First-principles data

We ran r²SCAN on tetragonal MgCdY6Si4 in P4/mmm, #123 (constrained to the MgCdY6Al4 lattice) and found that its density of states N(E) averaged over approximately EF ± 0.4 eV is 0.752 states/eV per atom.
When TiWRu3Co2Ni in I212121 is calculated with vdW-DF-cx, the density of states N(E) averaged over approximately EF ± 0.4 eV is 1.011 states/eV per atom.
We ran WC on Sc2CrNi9 in P4/mmm and found that its density of states N(E) averaged over approximately EF ± 0.4 eV is 0.847 states/eV per atom, its spin polarization near the Fermi level is 32.02 % and its highest spin magnetic moment among all atomic sites is 1.190 μ_B.
We ran DFT-LDA on Au3InSn3 in R-3 and found that its density of states N(E) averaged over approximately EF ± 0.4 eV is 0.423 states/eV per atom.
When tetragonal Co6LiZnGa4 in I4/mmm, #139 ((100) plane strained biaxially by -0.5%) is calculated with DFT-LDA, the density of states N(E) averaged over approximately EF ± 0.4 eV is 0.938 states/eV per atom.
When cubic WMo15 in Pm-3m, #221 is calculated with HISS+SOC, the density of states N(E) averaged over approximately EF ± 0.4 eV is 0.434 states/eV per atom.
When monoclinic MnFe4Pt3 in Pm, #6 (+2% biaxial (001) strain at constant perpendicular cell length) is calculated with GGA-PBEsol, the density of states N(E) averaged over approximately EF ± 0.4 eV is 1.015 states/eV per atom, the highest spin magnetic moment among all atomic sites is 2.947 μ_B, the strain energy is 13.32 meV/atom and the average in-plane normal stress (+ tensile, − compressive) is 7.931 GPa.
We ran GGA-PBEsol on tetragonal Pd2Ni in I4/mmm, #139 (ferromagnetic (110) planes stacked antiferromagnetically) and found that its density of states N(E) averaged over approximately EF ± 0.4 eV is 1.777 states/eV per atom, its highest spin magnetic moment among all atomic sites is 0.692 μ_B and its E − E(FM start) is 63.02 meV per Ni atom.
When orthorhombic HfRhP in Pnma, #62 is calculated with OFR2, the density of states N(E) averaged over approximately EF ± 0.4 eV is 0.215 states/eV per atom.
We ran GGA-PBEsol on hexagonal Ti3Cu4SiGe in P-62c, #190 and found that its density of states N(E) averaged over approximately EF ± 0.4 eV is 0.527 states/eV per atom and its ΔE vs. P-6 order is 0.983 meV/atom.
We ran r2SCAN-L on monoclinic Sc4GeSe3 in P2/c, #13 ((001) plane strained biaxially by -3%) and found that its density of states N(E) averaged over approximately EF ± 0.4 eV is 0.431 states/eV per atom.
We ran GGA-PBEsol on tetragonal PdTa2O6 in P4_2/mnm, #136 (constrained to the NiTa2O6 lattice) (remark: doubtful: a missing or small moment may come from starting with too little spin, or none) and found that its density of states N(E) averaged over approximately EF ± 0.4 eV is 0.445 states/eV per atom.
When orthorhombic B5Al3PSb7 in Pmm2, #25 (-0.8% [100] uniaxial strain) is calculated with vdW-DF2, the density of states N(E) averaged over approximately EF ± 0.4 eV is 0.075 states/eV per atom.
When Mn2Co2Al7 in C2/m is calculated with r²SCAN, the density of states N(E) averaged over approximately EF ± 0.4 eV is 0.378 states/eV per atom, the spin polarization near the Fermi level is -21.77 % and the highest spin magnetic moment among all atomic sites is 2.640 μ_B.
We ran r²SCAN on orthorhombic Ag2PbTe3 in Cmc2_1, #36 (constrained to the Ag2GeTe3 lattice) and found that its density of states N(E) averaged over approximately EF ± 0.4 eV is 0.606 states/eV per atom.
We ran r²SCAN on Ti3V3MoNi in R-3 and found that its density of states N(E) averaged over approximately EF ± 0.4 eV is 1.140 states/eV per atom.